Computed values

With r²SCAN+rVV10, we obtain for K4SiSe4 [P42/nmc] a hole mass (in the ab plane) of 4.2 m_e and a hole mass (along c) of 13 m_e.